Ca2Au2MgZn3Ga2 (space group C2) was studied in DFT-r2SCAN, where its density equals 7.005 g/cm³, its mean distance to the nearest neighbour equals 2.692 Å, its lattice constant a equals 5.822 Å, its lattice constant b equals 11.78 Å, its lattice constant c equals 5.812 Å and its β of the conventional cell equals 97.20 °. Within DFT-PBEsol, a zirconium substitutional on vanadium (Zr_V) in gurimite (barium orthovanadate) (1 in 4) is found to have a substitution energy of 2.11 eV. Ag3TeSe2SF (space group Cm) was studied in DFT-HSE06, where its calculated band gap equals 1.86 eV. Within DFT-HSE06, a neutral aluminum antisite on the boron site (Al_B) in GaAlBN3 (space group Cmc21) (24-atom cell) is found to have a mean outward shift of the defect site's first shell of neighbours of 0.183 Å and a largest shift of a host atom of 0.221 Å. The (11-20) surface of vanadium palladium silver sulfide (V2PdAgS4) (space group P-3m1) (6.2 Å film) was studied in r²SCAN+rVV10 (remark: doubtful: it includes the strain energy of another functional's geometry), where its surface energy equals 1.27 J/m². intermetallic Ti5Nb2Au (space group I4/mmm) was studied in rev-vdW-DF2, where its density of states within about 0.4 eV of the Fermi level equals 1.526 states/eV per atom. Within DFT-r2SCAN, Nb2Al3Pt3 (space group Pmmn) is found to have an energy of formation of -0.62 eV per atom. Within DFT-r2SCAN, Hf4GeSi (space group I422) is found to have a density of states within about 0.2 eV of the Fermi level of 0.366 states/eV per atom. Within DFT-r2SCAN, a neutral nitrogen interstitial (N_i) in intermetallic Mg14AgIn (space group P4/mmm) (32-atom cell, from the pure elements) is found to have a defect formation energy of -1.54 eV. A neutral bromine-site vacancy (V_Br) (site 8 of 8) in calcium hafnium thorium bromide (Ca2HfThBr12) (space group Pmm2) (32-atom cell) was studied in HSE03, where its calculated widest gap near the Fermi level equals 1.689 eV, its calculated gap between filled and empty levels equals 0.476 eV, its net spin moment of the cell equals 1 μB and its largest spin moment on one atom equals 0.208 μB. MgGeO3 (space group P21/m) was studied in MACE-MPA-0+D3(BJ) (machine-learned potential), where its lowest optical phonon at the zone centre (negative if imaginary) equals 85.29 cm⁻¹. Within DFT-r2SCAN, a neutral bismuth-site vacancy (V_Bi) in intermetallic CoCuSnBi (space group P3m1) (36-atom cell) is found to have a density of states within about 0.4 eV of the Fermi level of 0.632 states/eV per atom. Mg2TaN3 (space group C2/c) was studied in DFT-HSE06, where its mean electron mass equals 0.57 electron masses. The (100) surface of TiTa8 (space group I4/mmm) (19.6 Å film) was studied in HSEsol, where its density of states within about 0.2 eV of the Fermi level equals 1.046 states/eV per atom. A niobium substitutional on tungsten (Nb_W) in tungsten molybdenum vanadium telluride (WMo2VTe8) (space group P-6m2) (1 in 4) was studied in rVV10, where its substitution energy equals -1.16 eV. Within DFT-r2SCAN, the (100) surface of intermetallic AgCu9 (space group C2/m) (8.1 Å film) is found to have a calculated band gap of 0.00 eV. C54 TiSi2 (space group Fddd) was studied in r²SCAN+D3(BJ)-ATM, where its density of states within about 0.4 eV of the Fermi level equals 0.341 states/eV per atom. The (110) surface of Cs2NaCrF6 (space group Fm-3m) (12.2 Å film) was studied in r²SCAN+rVV10, where its largest spin moment on one atom equals 2.551 μB. Within DFT (LDA), a neutral platinum-site vacancy (V_Pt) (site 4 of 4) in intermetallic Pt9CuIn2 (space group P4/mmm) (24-atom cell) is found to have a density of states within about 0.4 eV of the Fermi level of 0.803 states/eV per atom. Within DFT-r2SCAN, Zn substituting for Mg in MgPb2SnS4 (space group P-1) (1 in 4) (remark: doubtful: the cells may differ in a second way, such as a distortion that only some of them made, so their differences needn't come from the stated change) is found to have a substitution energy of 1.68 eV. intermetallic Nb3Mo4 (space group R3m) was studied in AM05, where its density of states within about 0.4 eV of the Fermi level equals 0.574 states/eV per atom. Within optB88-vdW, a lutetium substitutional on chromium (Lu_Cr) (3-fold site) in chromium carbide (Cr23C6) (space group Fm-3m) (1 in 23) is found to have a density of states within about 0.4 eV of the Fermi level of 0.855 states/eV per atom. Within r²SCAN-L, a niobium substitutional on rhodium (Nb_Rh) in intermetallic VRh (space group P4/mmm) (1 in 16) (remark: doubtful: it includes the strain energy of another functional's geometry) is found to have a substitution energy of 1.07 eV. calcium palladium aluminum germanide (Ca3PdAl3Ge2) (space group P-62m) was studied in DFT-PBEsol, where its bulk modulus equals 71 GPa.